Calculations on Sn4InCu2Au (P-3m1) with HSE12 yield a N(E) within ~0.4 eV of E_F of 0.342 states/eV per atom.

Calculations on neutral boron in an interstitial position in W7Ta (R-3m) (32-atom supercell) with r2SCAN meta-GGA yield a N(E) within ~0.4 eV of E_F of 0.388 states/eV per atom.

With DFT (PBEsol), we obtain for a neutral missing niobium atom (next to 4 C and 2 N) in Nb2Ti2CN3 (P4mm) (32-atom supercell) a N(E) within ~0.4 eV of E_F of 0.407 states/eV per atom.

Calculations on arsenic at the nitrogen position (next to 3 Hf and 3 Sc) in Hf3Sc5N8 (R-3m) (1 out of 16) with r2SCAN-L yield a N(E) within ~0.4 eV of E_F of 0.220 states/eV per atom.